DFT results

CrSnO4 (I-4m2), (100) surface, 3.8 Å film / HSE06 (remark: doubtful: it includes the strain energy of another functional's geometry) / surface energy: 0.7 J/m²
orthorhombic RuB2, (100) face, 4.3 Å thick film / r2SCAN+rVV10 (remark: doubtful: it includes the strain energy of another functional's geometry) / surface energy: 3.2 J/m²
orthorhombic Pt5Zn2Al (#55), (100) face, 5.4 Å thick film / PET-OMat-S (machine-learned potential) / surface energy: 1.6 J/m²
Hf3In4 (P4/mbm), (110) surface, 14.3 Å film / LDA (remark: doubtful: it includes the strain energy of another functional's geometry) / surface energy: 1.3 J/m²